Computed values

LiZnAlF6 in P-31c by DFT (r2SCAN) → net magnetic moment μ 0.0 Bohr magnetons per atom
LaPt2B2C in I4/mmm by DFT (r2SCAN) → theoretical density 11.53 g/cm³, E_hull (compound itself excluded from the hull) 20 meV per atom, cohesive energy of the solid 6.60 eV atom⁻¹, total DOS at the Fermi energy 0.34 per eV per atom
CaSm3C in Pm-3m by DFT (r2SCAN) → V/N 29 Å3/atom
RbWTe3 in P63/mmc by DFT (r2SCAN) → V/N 34 Å3/atom
RbTlSn2Se6 in P1 by hybrid DFT (HSE06) → calculated VBM–CBM gap 1.9 eV
Li2ZnB2O5 in Pna2_1 by hybrid DFT (HSE06) → calculated VBM–CBM gap 6.1 eV
AgBi2SbO6 in R3 by hybrid DFT (HSE06) → calculated smallest valence-to-conduction band separation at the same k-point 3.97 eV
KSiH3 in Pnma by r²SCAN+rVV10 → heat of formation -0.2 eV atom⁻¹